compound, case, functional, shortest Au-C bond length to the leaving ligand in the reactant [Å], "max. Au-C bond length, leaving ligand in reactant [Å]", total Mayer-Wiberg bond order to the leaving ligand, net Bader charge on the leaving group in the reactant [e], "bond snapping energy (electronic, unrelaxed fragments) [kJ/mol]"
gas-phase reaction AuMe3(vtms) → AuMe3 + SiMe3(vinyl), vtms: vinyltrimethylsilane, PBE0-D3(BJ), 2.310, 2.331, 0.42, 0.13, 135